When an O atom (bonded to 1 In, 2 Ga and 1 Zn; to 1 In, 1 Ga and 1 Zn without the defect; 2.94 Å from the defect) at interstitial H (charge -1; as a hydroxyl; nearest metals Zn at 2.6 Å, In at 2.7 Å, In at 2.7 Å, In at 2.7 Å and In at 2.9 Å) in InGaZnO₄ (amorphous, quench rate = 270 K/ps) is calculated with DFT (r2SCAN) (remark: such values missed their lab check; a learned potential made the glass; it may ionize in a larger cell; metals trap two of the electrons, and in HSE06 such forms are almost never as stable as charge +1), the quadrupole coupling C_Q of ¹⁷O is -2.36 MHz and the field-gradient asymmetry η is 0.84.